Calculated properties

Within GGA-PBEsol, the band of the wag of SiH2 bonded to Cl and Ge (one mode per cell) at the reacting site after the step SiH3Cl(g) → SiH2Cl* + H* (at neighbouring atoms of two dimers in one row (bare Si and bare Ge)) on clean Si(001)-2×1 (2.4 nm² cell) (remark: not checked against measurements; the product may have lower forms) is found to have an infrared intensity (per cell, field normal to the surface) of 93 km/mol.